Computed values

Q: What does HSE give for B on Si's site next to P on Si's site in alpha-quartz SiO2 (P3221) (charge -1, spin 1/2, about C1 symmetry, nucleus: O with 1 P at 1.61 Å and 1 Si at 1.62 Å, 1.61 Å from the atom with the most spin, the lower in isotropic coupling's size of 2 such) (remark: this charge is never the stable one)?
A: The p-orbital spin population in the atom's PAW sphere is 0.012 electrons.